According to r²SCAN+rVV10, dicarbonyl(cyclopentadienyl)cobalt adsorbed on a full inhibitor layer of bis(dimethylamino)dimethylsilane (bound by SiMe2(NMe2)2 → SiC6H17N2* + ½ H2; 1.9 per nm²) on bare Ru(0001) (1.57 nm² cell) (remark: it binds more strongly between the inhibitors) has a shortest H(molecule)–H(inhibitor) distance of 2.29 Å, a precursor Co height relative to the top of the undisturbed layer (highest heavy atom) of 1.3 Å and a Bader charge of the adsorbate of -0.02 e.